First-principles data

CaPd2P2 (space group I4/mmm) | phonons alone in r2SCAN, at 300 K | mean free path of electrons at 300 K in r2SCAN, with any correction for spin-orbit coupling 7.2 nm | phonon-limited resistivity at 300 K in r2SCAN, with any correction for spin-orbit coupling 20.11 μΩ cm
In2S (space group R-3m, rhombohedral) | phonons alone in r2SCAN, at 300 K | mean free path of electrons at 300 K in r2SCAN, with any correction for spin-orbit coupling 3.8 nm | phonon-limited resistivity at 300 K 72.99 μΩ cm
NaCl-type SnAs | the Boltzmann equation for a metal (on r2SCAN's electron-phonon coupling, with PBEsol's spin-orbit correction) | mean free path of electrons at 300 K in r2SCAN, with any correction for spin-orbit coupling 10.1 nm | phonon-limited resistivity at 300 K 9.63 μΩ cm | resistivity at 300 K of a square wire 8 nm wide in r2SCAN, with any correction for spin-orbit coupling 16.1 μΩ cm | Drude lifetime of the electrons at 300 K in r2SCAN, with any correction for spin-orbit coupling 6.6 fs | ratio of the highest to the lowest resistivity by direction in r2SCAN, with any correction for spin-orbit coupling 1.00 | phonon-limited resistivity at 300 K along the best direction in r2SCAN, with any correction for spin-orbit coupling 9.63 μΩ cm; vs experimental value: resistivity 50 μΩ cm (298 K)
PdTe2 (space group P-3m1, trigonal) | the Boltzmann equation for a metal (on r2SCAN's electron-phonon coupling, with PBEsol's spin-orbit correction) | mean free path of electrons at 300 K in r2SCAN, with any correction for spin-orbit coupling 6.1 nm | phonon-limited resistivity at 300 K in r2SCAN, with any correction for spin-orbit coupling 27.78 μΩ cm | resistivity at 300 K of a square wire 8 nm wide in r2SCAN, with any correction for spin-orbit coupling 44.4 μΩ cm | Drude lifetime of the electrons at 300 K 7.17 fs | ratio of the highest to the lowest resistivity by direction in r2SCAN, with any correction for spin-orbit coupling 1.19 | phonon-limited resistivity at 300 K along the best direction in r2SCAN, with any correction for spin-orbit coupling 26.33 μΩ cm
Zr2AlN MAX phase | phonons alone in r2SCAN, at 300 K | mean free path of electrons at 300 K in r2SCAN, with any correction for spin-orbit coupling 7.0 nm | phonon-limited resistivity at 300 K in r2SCAN, with any correction for spin-orbit coupling 24.60 μΩ cm
HfReSi (space group P-62m) | the Boltzmann equation for a metal (on r2SCAN's electron-phonon coupling, with PBEsol's spin-orbit correction) | mean free path of electrons at 300 K in r2SCAN, with any correction for spin-orbit coupling 6.2 nm | phonon-limited resistivity at 300 K in r2SCAN, with any correction for spin-orbit coupling 56.81 μΩ cm | resistivity at 300 K of a square wire 8 nm wide in r2SCAN, with any correction for spin-orbit coupling 40.7 μΩ cm | Drude lifetime of the electrons at 300 K in r2SCAN, with any correction for spin-orbit coupling 16.9 fs | ratio of the highest to the lowest resistivity by direction 3.94 | phonon-limited resistivity at 300 K along the best direction 28.56 μΩ cm
LaYPd4 (space group Cmcm, orthorhombic) | phonons alone in r2SCAN, at 300 K | mean free path of electrons at 300 K in r2SCAN, with any correction for spin-orbit coupling 15.8 nm | phonon-limited resistivity at 300 K 20.40 μΩ cm
LuMg2Ir (space group Cmcm, orthorhombic) | the Boltzmann equation for a metal (on r2SCAN's electron-phonon coupling, with PBEsol's spin-orbit correction) | mean free path of electrons at 300 K in r2SCAN, with any correction for spin-orbit coupling 7.6 nm | phonon-limited resistivity at 300 K 22.77 μΩ cm | resistivity at 300 K of a square wire 8 nm wide in r2SCAN, with any correction for spin-orbit coupling 30.2 μΩ cm | Drude lifetime of the electrons at 300 K in r2SCAN, with any correction for spin-orbit coupling 13.3 fs | ratio of the highest to the lowest resistivity by direction in r2SCAN, with any correction for spin-orbit coupling 1.56 | phonon-limited resistivity at 300 K along the best direction in r2SCAN, with any correction for spin-orbit coupling 18.81 μΩ cm
ScHfN2 (space group R-3m, rhombohedral) | the Boltzmann equation for a metal (on r2SCAN's electron-phonon coupling, with PBEsol's spin-orbit correction) | mean free path of electrons at 300 K in r2SCAN, with any correction for spin-orbit coupling 9.7 nm | phonon-limited resistivity at 300 K in r2SCAN, with any correction for spin-orbit coupling 11.17 μΩ cm | resistivity at 300 K of a square wire 8 nm wide in r2SCAN, with any correction for spin-orbit coupling 25.1 μΩ cm | Drude lifetime of the electrons at 300 K in r2SCAN, with any correction for spin-orbit coupling 9.6 fs | ratio of the highest to the lowest resistivity by direction in r2SCAN, with any correction for spin-orbit coupling 1.01 | phonon-limited resistivity at 300 K along the best direction in r2SCAN, with any correction for spin-orbit coupling 11.06 μΩ cm
ScNb2B6 (space group P6/mmm, hexagonal) | phonons alone in r2SCAN, at 300 K | mean free path of electrons at 300 K in r2SCAN, with any correction for spin-orbit coupling 14.6 nm | phonon-limited resistivity at 300 K in r2SCAN, with any correction for spin-orbit coupling 7.91 μΩ cm
Zr2AlC MAX phase (space group P6_3/mmc, hexagonal) | phonons alone in r2SCAN, at 300 K | mean free path of electrons at 300 K in r2SCAN, with any correction for spin-orbit coupling 8.5 nm | phonon-limited resistivity at 300 K 23.47 μΩ cm
MoN (space group P6_3/mmc, hexagonal) | phonons alone in r2SCAN, at 300 K | mean free path of electrons at 300 K in r2SCAN, with any correction for spin-orbit coupling 4.5 nm | phonon-limited resistivity at 300 K in r2SCAN, with any correction for spin-orbit coupling 18.77 μΩ cm